Relaxed structures from a DFT study of V on Si's site at the Si core of the Lomer edge dislocation in SiC (F-43m)

They can include metastable forms and reference structures, such as a clean host or a free molecule. Learned potentials proposed many of the starting structures, and made any amorphous part.

The defect in the dipole's cell (C280Si279V, charge +1), relaxed in r2SCAN:
560
Lattice="15.3561 -15.482 -1.5404 15.3562 15.482 1.5401 0 0 12.3218" pbc="T T T"
Si 15.303 -13.823 0
C 13.911 -12.653 0
C 16.958 -12.726 0
Si 15.743 -9.397 0
Si 18.821 -9.441 -0.001
Si 12.735 -9.319 0
Si 9.728 -9.207 0
C 14.275 -8.264 0
C 17.312 -8.304 0
C 20.428 -8.35 -0.001
C 8.187 -8.194 0
C 11.269 -8.206 0
Si 6.649 -5.161 0
Si 9.725 -5.161 0
Si 12.735 -5.073 0
Si 15.733 -4.991 0
Si 18.822 -4.948 0
Si 21.966 -4.876 0
Si 25.12 -4.876 0
C 8.187 -4.174 0
C 5.178 -4.058 0
C 11.197 -4.057 0
C 14.166 -3.908 0
C 17.217 -3.862 0
C 20.341 -3.791 0
C 26.746 -3.792 0
C 23.543 -3.693 0
Si 7.037 -1.039 0.001
Si 9.338 -1.039 0.001
Si 4.163 -0.686 -0.001
Si 12.212 -0.686 -0.002
Si 1.115 -0.588 0
Si 15.259 -0.588 -0.001
Si 18.36 -0.517 0
Si 28.727 -0.517 0
Si 21.552 -0.364 0
Si 25.535 -0.364 0
C 15.06 -14.909 1.541
Si 14.067 -11.565 1.541
Si 17.109 -11.634 1.54
C 18.748 -10.56 1.541
C 15.659 -10.488 1.54
C 12.675 -10.373 1.541
Si 8.187 -7.183 1.541
Si 11.271 -7.186 1.541
Si 14.286 -7.196 1.54
Si 17.324 -7.192 1.54
Si 20.433 -7.198 1.54
Si 23.543 -7.2 1.54
C 6.641 -6.174 1.541
C 9.734 -6.174 1.541
C 12.777 -6.117 1.54
C 15.788 -6.083 1.54
C 18.867 -6.075 1.54
C 21.988 -6.035 1.54
Si 8.187 -3.174 1.54
Si 5.249 -3.018 1.54
Si 11.125 -3.018 1.54
Si 14.047 -2.827 1.54
Si 17.101 -2.761 1.54
Si 20.259 -2.666 1.54
Si 26.828 -2.666 1.54
Si 23.544 -2.535 1.54
C 6.77 -2.046 1.541
C 9.604 -2.046 1.541
C 3.924 -1.763 1.539
C 12.451 -1.764 1.539
C 15.469 -1.674 1.54
C 18.563 -1.614 1.54
C 28.524 -1.614 1.54
C 21.773 -1.481 1.54
C 25.314 -1.481 1.54
Si 6.17 1.412 1.543
Si 10.207 1.411 1.543
Si 3.024 1.589 1.539
Si 13.351 1.589 1.539
Si 16.428 1.659 1.54
Si 19.443 1.757 1.54
Si 27.644 1.757 1.54
Si 22.255 2.085 1.54
Si 24.832 2.085 1.54
C 8.185 2.379 1.545
C 4.758 2.654 1.539
C 11.616 2.654 1.539
C 14.772 2.756 1.54
C 17.82 2.829 1.54
C 20.702 3.048 1.541
C 26.385 3.048 1.54
C 23.544 3.322 1.541
Si 6.617 5.963 1.527
Si 9.757 5.962 1.527
Si 12.909 6.041 1.539
Si 15.987 6.085 1.54
Si 18.996 6.163 1.54
Si 22.003 6.275 1.54
C 8.187 7.112 1.541
C 11.302 7.132 1.539
C 14.419 7.177 1.54
C 17.456 7.218 1.54
C 20.461 7.276 1.54
Si 18.996 10.409 1.54
Si 12.909 10.534 1.54
Si 15.997 10.491 1.54
C 14.514 11.62 1.54
C 17.564 11.574 1.54
Si 15.303 -13.823 3.081
C 13.911 -12.653 3.081
C 16.958 -12.726 3.081
Si 15.743 -9.397 3.081
Si 18.821 -9.441 3.082
Si 12.735 -9.319 3.081
Si 9.728 -9.207 3.081
C 14.275 -8.264 3.081
C 17.312 -8.304 3.081
C 20.428 -8.35 3.082
C 8.187 -8.194 3.081
C 11.269 -8.206 3.081
Si 6.649 -5.162 3.081
Si 9.725 -5.162 3.081
Si 12.735 -5.073 3.081
Si 15.734 -4.991 3.081
Si 18.822 -4.948 3.081
Si 21.967 -4.876 3.081
Si 25.12 -4.876 3.081
C 8.187 -4.174 3.081
C 5.178 -4.058 3.081
C 11.197 -4.057 3.081
C 14.166 -3.909 3.081
C 17.217 -3.862 3.081
C 20.341 -3.792 3.081
C 26.746 -3.792 3.081
C 23.543 -3.693 3.081
Si 7.035 -1.042 3.081
Si 9.339 -1.042 3.081
Si 4.156 -0.692 3.081
Si 12.22 -0.693 3.081
Si 1.113 -0.589 3.081
Si 15.262 -0.589 3.081
Si 18.361 -0.518 3.081
Si 28.726 -0.518 3.081
Si 21.552 -0.364 3.081
Si 25.535 -0.364 3.081
C 5.876 0.365 3.081
C 10.499 0.364 3.081
C 2.787 0.51 3.081
C 13.587 0.51 3.081
C 16.671 0.573 3.081
C 19.765 0.671 3.081
C 27.323 0.672 3.081
C 22.726 1.068 3.081
C 24.361 1.068 3.081
V 8.187 3.579 3.08
Si 4.872 3.75 3.081
Si 11.502 3.75 3.081
Si 14.622 3.847 3.081
Si 17.664 3.917 3.081
Si 20.611 4.1 3.081
Si 26.476 4.1 3.081
Si 23.544 4.288 3.081
C 6.561 4.795 3.081
C 9.814 4.794 3.08
C 12.982 4.922 3.081
C 16.072 4.993 3.081
C 19.056 5.109 3.081
C 22.014 5.27 3.081
C 25.073 5.27 3.081
Si 11.297 8.284 3.081
Si 14.407 8.29 3.081
Si 17.445 8.286 3.081
Si 20.459 8.296 3.081
C 9.742 9.447 3.081
C 12.864 9.406 3.081
C 15.943 9.399 3.081
C 18.953 9.365 3.081
Si 14.63 12.721 3.081
Si 17.683 12.655 3.08
C 16.261 13.808 3.08
C 15.061 -14.908 4.621
Si 14.069 -11.565 4.621
Si 17.116 -11.633 4.622
C 18.757 -10.56 4.621
C 15.661 -10.489 4.621
C 12.676 -10.374 4.621
Si 8.187 -7.183 4.621
Si 11.271 -7.186 4.621
Si 14.286 -7.196 4.621
Si 17.324 -7.192 4.622
Si 20.433 -7.198 4.624
Si 23.543 -7.2 4.624
C 6.641 -6.174 4.621
C 9.734 -6.174 4.621
C 12.777 -6.117 4.621
C 15.788 -6.083 4.621
C 18.867 -6.075 4.621
C 21.988 -6.035 4.621
Si 8.187 -3.174 4.621
Si 5.249 -3.019 4.621
Si 11.125 -3.018 4.621
Si 14.047 -2.827 4.622
Si 17.101 -2.761 4.621
Si 20.259 -2.666 4.621
Si 26.828 -2.666 4.621
Si 23.544 -2.535 4.621
C 6.77 -2.046 4.621
C 9.604 -2.046 4.621
C 3.924 -1.763 4.622
C 12.451 -1.764 4.622
C 15.469 -1.674 4.621
C 18.563 -1.614 4.621
C 28.524 -1.614 4.621
C 21.773 -1.481 4.621
C 25.314 -1.481 4.621
Si 6.17 1.412 4.619
Si 10.208 1.41 4.619
Si 3.024 1.589 4.623
Si 13.352 1.589 4.623
Si 16.428 1.659 4.621
Si 19.443 1.757 4.621
Si 27.644 1.757 4.621
Si 22.255 2.085 4.621
Si 24.832 2.085 4.621
C 8.184 2.378 4.616
C 4.758 2.654 4.622
C 11.616 2.655 4.622
C 14.773 2.756 4.621
C 17.82 2.829 4.621
C 20.702 3.048 4.621
C 26.385 3.048 4.621
C 23.544 3.322 4.621
Si 6.617 5.962 4.635
Si 9.758 5.962 4.635
Si 12.909 6.041 4.623
Si 15.987 6.085 4.621
Si 18.996 6.163 4.621
Si 22.003 6.275 4.621
C 8.187 7.112 4.62
C 11.302 7.132 4.622
C 14.419 7.177 4.621
C 17.456 7.218 4.621
C 20.461 7.276 4.621
Si 18.995 10.409 4.621
Si 12.909 10.534 4.621
Si 15.997 10.491 4.621
C 14.514 11.62 4.621
C 17.564 11.573 4.621
Si 15.308 -13.822 6.161
C 13.913 -12.653 6.161
C 16.965 -12.725 6.161
Si 15.744 -9.397 6.162
Si 18.824 -9.441 6.162
Si 12.735 -9.319 6.161
Si 9.728 -9.207 6.161
C 20.43 -8.352 6.162
C 14.275 -8.264 6.161
C 17.313 -8.304 6.161
C 8.187 -8.194 6.161
C 11.269 -8.206 6.161
Si 6.649 -5.161 6.162
Si 9.725 -5.161 6.162
Si 12.735 -5.073 6.162
Si 15.733 -4.991 6.162
Si 18.821 -4.947 6.162
Si 21.966 -4.876 6.162
Si 25.12 -4.876 6.162
C 8.187 -4.174 6.162
C 5.178 -4.058 6.162
C 11.197 -4.057 6.161
C 14.166 -3.908 6.162
C 17.217 -3.862 6.162
C 20.34 -3.791 6.161
C 26.746 -3.791 6.161
C 23.543 -3.692 6.161
Si 7.036 -1.039 6.161
Si 9.338 -1.039 6.161
Si 4.163 -0.686 6.163
Si 12.212 -0.687 6.163
Si 1.115 -0.588 6.162
Si 15.259 -0.588 6.162
Si 18.36 -0.517 6.161
Si 28.727 -0.517 6.161
Si 21.552 -0.364 6.161
Si 25.535 -0.364 6.161
C 5.885 0.372 6.164
C 10.489 0.372 6.164
C 2.79 0.511 6.162
C 13.584 0.511 6.162
C 16.669 0.574 6.162
C 19.764 0.672 6.161
C 27.323 0.672 6.161
C 22.726 1.068 6.161
C 24.361 1.068 6.161
Si 8.186 3.61 6.167
Si 4.896 3.762 6.165
Si 11.478 3.762 6.165
Si 14.615 3.849 6.162
Si 17.661 3.917 6.161
Si 20.61 4.1 6.161
Si 26.476 4.1 6.161
Si 23.543 4.287 6.161
C 6.592 4.788 6.161
C 9.781 4.787 6.161
C 12.973 4.922 6.161
C 16.069 4.993 6.161
C 19.055 5.108 6.161
C 22.014 5.27 6.161
C 25.073 5.27 6.161
Si 11.297 8.284 6.165
Si 14.407 8.289 6.162
Si 17.445 8.286 6.162
Si 20.459 8.296 6.161
C 9.742 9.447 6.162
C 12.864 9.407 6.162
C 15.943 9.399 6.162
C 18.953 9.365 6.161
Si 14.63 12.721 6.162
Si 17.683 12.655 6.162
C 16.261 13.808 6.162
C 15.064 -14.907 7.701
Si 14.07 -11.564 7.701
Si 17.118 -11.632 7.701
C 18.758 -10.56 7.701
C 15.662 -10.489 7.701
C 12.676 -10.374 7.701
Si 8.187 -7.183 7.702
Si 11.271 -7.186 7.702
Si 14.286 -7.196 7.702
Si 17.324 -7.192 7.701
Si 20.433 -7.2 7.701
Si 23.543 -7.202 7.701
C 6.641 -6.174 7.702
C 9.734 -6.174 7.702
C 12.777 -6.117 7.702
C 15.788 -6.083 7.702
C 18.867 -6.075 7.701
C 21.988 -6.035 7.701
Si 8.187 -3.172 7.702
Si 5.25 -3.017 7.702
Si 11.125 -3.017 7.702
Si 14.045 -2.825 7.702
Si 17.1 -2.76 7.702
Si 20.258 -2.666 7.701
Si 26.829 -2.666 7.701
Si 23.544 -2.535 7.701
C 6.77 -2.045 7.701
C 9.604 -2.045 7.701
C 3.926 -1.761 7.703
C 12.448 -1.761 7.703
C 15.468 -1.673 7.702
C 18.562 -1.613 7.702
C 28.525 -1.613 7.702
C 21.773 -1.481 7.701
C 25.314 -1.481 7.701
Si 6.224 1.436 7.701
Si 10.15 1.436 7.701
Si 3.039 1.595 7.702
Si 13.336 1.595 7.702
Si 16.423 1.66 7.702
Si 19.441 1.757 7.701
Si 27.646 1.758 7.701
Si 22.255 2.086 7.701
Si 24.832 2.085 7.701
C 8.187 2.411 7.693
C 4.776 2.657 7.701
C 11.598 2.656 7.701
C 14.766 2.757 7.701
C 17.817 2.829 7.702
C 20.702 3.048 7.701
C 26.385 3.048 7.701
C 23.544 3.322 7.701
Si 6.619 5.954 7.706
Si 9.755 5.954 7.706
Si 12.906 6.041 7.703
Si 15.986 6.085 7.702
Si 18.995 6.163 7.702
Si 22.003 6.275 7.702
C 8.187 7.112 7.702
C 11.3 7.13 7.702
C 14.418 7.177 7.702
C 17.455 7.218 7.702
C 20.461 7.276 7.702
Si 18.996 10.409 7.702
Si 12.909 10.534 7.702
Si 15.997 10.491 7.702
C 14.514 11.62 7.702
C 17.565 11.574 7.702
Si 15.308 -13.822 9.241
C 13.913 -12.653 9.242
C 16.965 -12.725 9.242
Si 15.744 -9.397 9.241
Si 18.824 -9.441 9.24
Si 12.735 -9.319 9.242
Si 9.728 -9.207 9.242
C 20.43 -8.352 9.241
C 14.275 -8.264 9.242
C 17.313 -8.305 9.242
C 8.187 -8.194 9.242
C 11.269 -8.206 9.242
Si 6.649 -5.161 9.242
Si 9.725 -5.161 9.242
Si 12.734 -5.072 9.242
Si 15.733 -4.99 9.242
Si 18.821 -4.947 9.241
Si 21.966 -4.876 9.241
Si 25.12 -4.876 9.241
C 8.187 -4.173 9.242
C 5.178 -4.057 9.242
C 11.197 -4.057 9.242
C 14.166 -3.908 9.242
C 17.216 -3.862 9.242
C 20.34 -3.791 9.242
C 26.747 -3.791 9.242
C 23.543 -3.692 9.242
Si 7.037 -1.038 9.242
Si 9.337 -1.038 9.242
Si 4.171 -0.68 9.242
Si 12.203 -0.68 9.242
Si 1.119 -0.586 9.242
Si 15.256 -0.586 9.242
Si 18.359 -0.517 9.242
Si 28.728 -0.517 9.242
Si 21.552 -0.364 9.242
Si 25.535 -0.364 9.242
C 5.897 0.38 9.242
C 10.478 0.38 9.242
C 2.795 0.514 9.242
C 13.579 0.514 9.242
C 16.667 0.575 9.242
C 19.763 0.672 9.242
C 27.324 0.672 9.242
C 22.725 1.068 9.242
C 24.361 1.068 9.242
Si 8.187 3.589 9.242
Si 4.902 3.763 9.242
Si 11.472 3.763 9.242
Si 14.612 3.85 9.242
Si 17.66 3.917 9.242
Si 20.61 4.1 9.242
Si 26.477 4.1 9.242
Si 23.543 4.287 9.242
C 6.595 4.785 9.242
C 9.779 4.785 9.242
C 12.972 4.921 9.242
C 16.068 4.992 9.242
C 19.055 5.108 9.242
C 22.013 5.27 9.242
C 25.073 5.27 9.242
Si 11.297 8.282 9.242
Si 14.407 8.289 9.242
Si 17.445 8.286 9.242
Si 20.459 8.296 9.242
C 9.742 9.447 9.242
C 12.864 9.407 9.242
C 15.943 9.399 9.242
C 18.954 9.364 9.242
Si 14.631 12.722 9.242
Si 17.686 12.657 9.242
C 16.263 13.809 9.242
C 15.061 -14.908 10.782
Si 14.069 -11.565 10.782
Si 17.116 -11.633 10.781
C 18.757 -10.56 10.782
C 15.662 -10.489 10.782
C 12.676 -10.374 10.782
Si 8.187 -7.183 10.782
Si 11.271 -7.186 10.782
Si 14.286 -7.196 10.782
Si 17.324 -7.192 10.781
Si 20.433 -7.198 10.778
Si 23.543 -7.2 10.778
C 6.641 -6.174 10.782
C 9.734 -6.174 10.782
C 12.777 -6.117 10.782
C 15.788 -6.083 10.782
C 18.867 -6.075 10.781
C 21.988 -6.035 10.781
Si 8.187 -3.173 10.782
Si 5.25 -3.017 10.782
Si 11.125 -3.017 10.782
Si 14.045 -2.825 10.781
Si 17.1 -2.761 10.782
Si 20.258 -2.666 10.782
Si 26.829 -2.666 10.782
Si 23.544 -2.535 10.782
C 6.77 -2.045 10.783
C 9.604 -2.045 10.783
C 3.926 -1.761 10.781
C 12.448 -1.761 10.78
C 15.468 -1.673 10.781
C 18.562 -1.613 10.782
C 28.525 -1.613 10.782
C 21.773 -1.481 10.782
C 25.314 -1.481 10.782
Si 6.225 1.436 10.782
Si 10.149 1.436 10.782
Si 3.039 1.595 10.781
Si 13.336 1.595 10.781
Si 16.423 1.66 10.782
Si 19.441 1.757 10.782
Si 27.646 1.758 10.782
Si 22.255 2.086 10.782
Si 24.832 2.085 10.782
C 8.187 2.411 10.791
C 4.776 2.657 10.782
C 11.598 2.656 10.782
C 14.766 2.757 10.782
C 17.817 2.829 10.782
C 20.702 3.048 10.782
C 26.385 3.048 10.782
C 23.544 3.322 10.782
Si 6.619 5.954 10.777
Si 9.755 5.954 10.777
Si 12.906 6.041 10.781
Si 15.986 6.085 10.782
Si 18.995 6.163 10.782
Si 22.003 6.275 10.782
C 8.187 7.112 10.782
C 11.3 7.13 10.781
C 14.418 7.177 10.782
C 17.455 7.218 10.782
C 20.461 7.276 10.782
Si 18.996 10.41 10.782
Si 12.91 10.534 10.781
Si 15.998 10.492 10.782
C 14.514 11.62 10.782
C 17.565 11.574 10.782
C 5.886 0.373 12.319
C 10.489 0.372 12.319
C 2.79 0.511 12.321
C 13.584 0.511 12.321
C 16.669 0.574 12.322
C 19.764 0.672 12.322
C 27.323 0.672 12.322
C 22.726 1.068 12.322
C 24.361 1.068 12.322
Si 8.187 3.611 12.316
Si 4.896 3.762 12.319
Si 11.478 3.762 12.319
Si 14.615 3.849 12.321
Si 17.661 3.917 12.322
Si 20.61 4.1 12.322
Si 26.477 4.1 12.322
Si 23.543 4.287 12.322
C 6.593 4.788 12.322
C 9.781 4.787 12.322
C 12.973 4.922 12.322
C 16.069 4.993 12.322
C 19.055 5.108 12.322
C 22.014 5.27 12.322
C 25.073 5.27 12.322
Si 11.297 8.284 12.319
Si 14.407 8.289 12.322
Si 17.445 8.286 12.322
Si 20.459 8.296 12.322
C 9.742 9.447 12.322
C 12.864 9.407 12.322
C 15.943 9.399 12.322
C 18.954 9.365 12.322
Si 14.631 12.721 12.322
Si 17.686 12.657 12.321
C 16.263 13.809 12.322
